## aluminum nitride, Ga-vacancy pair (Ga_{Al}–V_{Al}), total magnetic moment 3 μB for q = 0 and 2 μB for q = -1
HSE06 + one-dimensional multiphonon theory results
remark: the carrier changes its orbital on the way; other routes probably dominate; such values missed their lab check badly, and real capture can be far faster
direct MPE hole capture cross section at 300 K (initial charge -1): 3.8e-19 cm²
direct MPE hole capture cross section at 150 K (initial charge -1): 4e-19 cm²
direct MPE hole capture cross section at 450 K (initial charge -1): 6.8e-19 cm²
hole trapping coefficient at 300 K via direct multiphonon emission, trap charge state -1 prior to capture: 3.5e-12 cm³/s
thermal activation energy of σp near 300 K, hole capture by the defect in charge state -1: 0.02 eV

## 4H-silicon carbide [P63mc], C-O pair (C_{i}–O_{i}), total magnetic moment 0 μB for q = +2 and 1 μB for q = +1
r²SCAN + one-dimensional multiphonon theory with HSE06 coupling results
remark: from an extrapolated curve; other routes probably dominate; such values missed their lab check badly, and real capture can be far faster
direct nonradiative multiphonon electron capture cross section at T = 300 K, initial charge state +2: 1.2e-21 cm²

## low quartz (silica), Zr-O pair (Zr_{Si}–O_{i}), total magnetic moment 0 μB for q = 0 and 1 μB for q = -1
HSE06 + one-dimensional multiphonon theory results
remark: a lower electronic state was found; from an extrapolated curve; such values missed their lab check badly, and real capture can be far faster
direct nonradiative multiphonon electron capture cross section at T = 300 K, initial charge state 0: 2.5e-16 cm²
direct nonradiative multiphonon electron capture cross section at T = 150 K, initial charge state 0: 2.8e-16 cm²
direct nonradiative multiphonon electron capture cross section at T = 450 K, initial charge state 0: 2.3e-16 cm²
direct multiphonon electron capture coefficient at 300 K for the defect in charge state 0: 4.1e-09 cm³/s
Eσ for electron capture near 300 K, initial charge state q = 0: 0.00 eV

## monoclinic ZrO2 [P21/c], La on Zr's site, net spin 3 μB at charge +2 and 2 μB at charge +1
HSE06 + one-dimensional multiphonon theory results
remark: the same atoms are lower as another defect; the host also self-traps holes; from an extrapolated curve; such values missed their lab check badly, and real capture can be far faster
direct MPE hole capture cross section at 300 K (initial charge +1): 1.9e-18 cm²
direct MPE hole capture cross section at 150 K (initial charge +1): 4e-20 cm²
direct MPE hole capture cross section at 450 K (initial charge +1): 1.3e-17 cm²
hole trapping coefficient at 300 K via direct multiphonon emission, trap charge state +1 prior to capture: 1.2e-11 cm³/s
thermal activation energy of σp near 300 K, hole capture by the defect in charge state +1: 0.13 eV

## corundum (alumina), N interstitial defect, N↑ − N↓ equivalent to 1 μB at q = 0 and 0 μB at q = -1, higher-lying local minimum at q = -1
r²SCAN + one-dimensional multiphonon theory with HSE06 coupling results
remark: such values missed their lab check badly, and real capture can be far faster
direct nonradiative multiphonon electron capture cross section at T = 300 K, initial charge state 0: 1.1e-22 cm²

## ordered Hf0.5Zr0.5O2 [Pc], Ga-vacancy pair (Ga_{Hf}–V_{O}), on the O sublattice with 2 Hf and 1 Zr neighbours, average bond length 2.11 Å, total magnetization 0 μB for q = +1 and 1 μB for q = 0, in a metastable structure at q = +1
HISS + one-dimensional multiphonon theory with HSE06 coupling results
remark: one charge is never the lowest (negative U); near or past the s-wave limit, so it only shows fast capture; such values missed their lab check badly, and real capture can be far faster
direct nonradiative multiphonon electron capture cross section at T = 300 K, initial charge state +1: 1e-14 cm²

## beta-silicon nitride, Al-H pair (Al_{Si}–H_{i}), total magnetic moment 1 μB for q = -1 and 0 μB for q = -2
DD-r²SCAN + one-dimensional multiphonon theory with HSE06 coupling results
remark: one charge is never the lowest (negative U); it has rearranged away from the named sites; the pair isn't bound at some charges; one vibration describes it poorly; from an extrapolated curve; other routes probably dominate; depends on where the coupling is taken; such values missed their lab check badly, and real capture can be far faster
direct MPE hole capture cross section at 300 K (initial charge -2): 1.3e-17 cm²

## m-hafnium oxide, C-Sn pair (C_{O}–Sn_{Hf}), 3-coordinate O site, mean O–Hf bond length 2.08 Å, spin-only moments 2 μB (charge 0) and 1 μB (charge -1), charge -1 in a higher-lying local minimum
r²SCAN + one-dimensional multiphonon theory with HSE06 coupling results
remark: one charge is never the lowest (negative U); the spin is unsure; such values missed their lab check badly, and real capture can be far faster
direct nonradiative multiphonon electron capture cross section at T = 300 K, initial charge state 0: 3.2e-20 cm²

## zinc-blende Si0.5Ge0.5, vacancy-O pair (V_{Si}–O_{i}), atomically ordered alloy, net magnetization 1 μB/cell (q = -1), 0 μB/cell (q = -2)
DD-r²SCAN + one-dimensional multiphonon theory with HSE06 coupling results
remark: the same atoms are lower as another defect; such values missed their lab check badly, and real capture can be far faster
direct nonradiative multiphonon electron capture cross section at T = 300 K, initial charge state -1: 2.2e-16 cm²

## rhombohedral LaAlO3 [R-3c], Ti on Al's site, net spin 0 μB at charge +1 and 1 μB at charge 0
HSE06 + one-dimensional multiphonon theory results
remark: from an extrapolated curve; other routes probably dominate; depends on where the coupling is taken; such values missed their lab check badly, and real capture can be far faster
direct nonradiative multiphonon electron capture cross section at T = 300 K, initial charge state +1: 1.3e-16 cm²
direct nonradiative multiphonon electron capture cross section at T = 150 K, initial charge state +1: 2.1e-16 cm²
direct nonradiative multiphonon electron capture cross section at T = 450 K, initial charge state +1: 1e-16 cm²
direct multiphonon electron capture coefficient at 300 K for the defect in charge state +1: 2e-09 cm³/s
Eσ for electron capture near 300 K, initial charge state q = +1: -0.02 eV

## silicon, Ge-N pair (Ge_{Si}–N_{Si}), total magnetic moment 0 μB for q = +1 and 1 μB for q = 0
r²SCAN + one-dimensional multiphonon theory with HSE06 coupling results
remark: the carrier changes its orbital on the way; such values missed their lab check badly, and real capture can be far faster
direct MPE hole capture cross section at 300 K (initial charge 0): 1.9e-15 cm²

## anatase titanium dioxide [I41/amd], Ti-site Y, total magnetic moment 1 μB for q = 0 and 0 μB for q = -1
DD-r²SCAN + one-dimensional multiphonon theory with HSE06 coupling results
remark: the same atoms are lower as another defect; the host also self-traps holes; from an extrapolated curve; near or past the s-wave limit, so it only shows fast capture; such values missed their lab check badly, and real capture can be far faster
direct MPE hole capture cross section at 300 K (initial charge -1): 3.5e-14 cm²